Within DFT-r2SCAN, a ZrVZn4(11-22) slab (space group P6_3mc, #186) is found to have a surface energy of 1.72 J/m2.

Within r2SCAN+rVV10, a Li4MgCdAs2Te(01-12) slab (space group P3m1, #156) is found to have a surface energy of 0.56 J/m2.

a GdAgHg7Cd3Te4Se8(100) slab (space group P1, #1) was studied in DFT-r2SCAN, where its surface energy equals 0.16 J/m2.

a PtAlSi(331) slab (space group F-43m, #216) was studied in DFT-r2SCAN, where its surface energy equals 1.48 J/m2.